Computed values

Formula; System; Method; Remark; Result
amorphous InGaZnO_x (In/Ga/Zn molar ratio 3/1/1); "In atom (neighbours O at 2.12, 2.18, 2.19, 2.23, 2.25 and 2.30 Å; nearest metal Zn at 3.10 Å; 4.81 Å from the defect) at an O vacancy (charge +1; the missing O was bonded to 1 In and 3 Zn; nearest metals In at 2.1 Å, Zn at 2.2 Å, Zn at 2.5 Å, Zn at 2.7 Å and Zn at 3.3 Å)"; LAK on r2SCAN geometries; "a learned potential made the glass; it may ionize in a larger cell; this form is never the stable one in HSE06"; "s contribution to the local spin moment in the PAW sphere 0.005 electrons; p component of the local spin magnetization in the PAW sphere 0.001 electrons; net spin of d character in the atom's projector augmented-wave sphere 0.000 electrons"
amorphous In-Ga-Zn oxide (In:Ga:Zn = 1:3:6); "Zn atom (neighbours O at 1.90, 1.92 and 2.01 Å; nearest metal Ga at 2.83 Å; 2.14 Å from the defect) at an O vacancy (charge +1; the missing O was bonded to 1 Ga and 3 Zn; nearest metals Ga at 1.8 Å, Zn at 1.9 Å, Zn at 2.1 Å, Zn at 2.6 Å and Zn at 3.3 Å)"; r²SCAN; "a learned potential made the glass; this form is never the stable one in HSE06"; "s contribution to the local spin moment in the PAW sphere 0.006 electrons; p component of the local spin magnetization in the PAW sphere 0.018 electrons; net spin of d character in the atom's projector augmented-wave sphere 0.015 electrons"
amorphous Ga-Zn oxide (Ga:Zn = 1:5); "Zn atom (neighbours O at 1.86, 1.99, 2.05 and 2.11 Å; nearest metal Zn at 2.82 Å; 3.46 Å from the defect) at an O vacancy holding two H (charge +1; as two H on metals; the missing O was bonded to 2 Ga and 1 Zn; nearest metals Ga at 1.7 Å, Zn at 1.8 Å, Ga at 2.9 Å, Zn at 3.5 Å and Zn at 3.5 Å)"; r²SCAN; "a learned potential made the glass; this form is never the stable one in HSE06"; "s contribution to the local spin moment in the PAW sphere 0.000 electrons; p component of the local spin magnetization in the PAW sphere 0.001 electrons; net spin of d character in the atom's projector augmented-wave sphere 0.007 electrons"
amorphous In2O3; "In atom (neighbours O at 2.08, 2.08, 2.21 and 2.37 Å; nearest metal In at 3.06 Å; 2.01 Å from the defect) with the most spin in its sphere at an O vacancy (charge +1; the missing O was bonded to 4 In; nearest metals In at 2.0 Å, In at 2.3 Å, In at 2.4 Å, In at 2.8 Å and In at 4.0 Å)"; r²SCAN; "a learned potential made the glass; it may ionize in a larger cell; this form is never the stable one in HSE06"; "s contribution to the local spin moment in the PAW sphere 0.107 electrons; p component of the local spin magnetization in the PAW sphere 0.066 electrons; net spin of d character in the atom's projector augmented-wave sphere 0.002 electrons"
amorphous InGaZnO_x (In/Ga/Zn molar ratio 1/3/2); "O atom (neighbours Ga at 1.83 Å (which has 4 O), Ga at 1.89 Å (3 O), Ga at 1.91 Å (5 O); 2.71 Å from the defect) at an O vacancy holding one H (charge 0; as H on metal; the missing O was bonded to 3 Ga; nearest metals Ga at 1.7 Å, Ga at 2.0 Å, Ga at 2.1 Å, Ga at 3.4 Å and Ga at 3.6 Å)"; LAK on r2SCAN geometries; "a learned potential made the glass; this form is never the stable one in HSE06"; "s contribution to the local spin moment in the PAW sphere 0.005 electrons; p component of the local spin magnetization in the PAW sphere 0.037 electrons"
amorphous InGaZnO_x (In/Ga/Zn molar ratio 2/1/3); "Zn atom (neighbours O at 1.90, 1.95 and 1.96 Å; nearest metal Ga at 2.88 Å; 1.91 Å from the defect) at an O vacancy (charge +1; the missing O was bonded to 1 Ga and 3 Zn; nearest metals Ga at 1.8 Å, Zn at 1.9 Å, Zn at 2.4 Å, Zn at 2.4 Å and Zn at 3.3 Å)"; r²SCAN; "a learned potential made the glass; it may ionize in a larger cell; this form is never the stable one in HSE06"; "s contribution to the local spin moment in the PAW sphere 0.029 electrons; p component of the local spin magnetization in the PAW sphere 0.038 electrons; net spin of d character in the atom's projector augmented-wave sphere 0.011 electrons"
amorphous-phase InGaZnO4; "Ga atom (neighbours O at 1.83, 1.86, 1.86 and 1.88 Å; nearest metal Zn at 3.08 Å; 4.58 Å from the defect) at an O vacancy (charge +1; the missing O was bonded to 1 In and 3 Zn; nearest metals Zn at 1.9 Å, Zn at 2.1 Å, In at 2.1 Å, Zn at 2.5 Å and Ga at 3.3 Å)"; r²SCAN; "a learned potential made the glass; it may ionize in a larger cell; this form is never the stable one in HSE06"; "s contribution to the local spin moment in the PAW sphere 0.007 electrons; p component of the local spin magnetization in the PAW sphere 0.005 electrons; net spin of d character in the atom's projector augmented-wave sphere 0.001 electrons"
amorphous Ga2O3; "Ga atom (neighbours O at 1.86, 1.87, 1.92, 1.92 and 2.23 Å; nearest metal Ga at 2.99 Å; 4.56 Å from the defect) at an O vacancy (charge +1; the missing O was bonded to 3 Ga; nearest metals Ga at 1.9 Å, Ga at 2.2 Å, Ga at 2.3 Å, Ga at 3.3 Å and Ga at 3.4 Å)"; r²SCAN; "a learned potential made the glass; this form is never the stable one in HSE06"; "s contribution to the local spin moment in the PAW sphere 0.001 electrons; p component of the local spin magnetization in the PAW sphere 0.000 electrons; net spin of d character in the atom's projector augmented-wave sphere 0.000 electrons"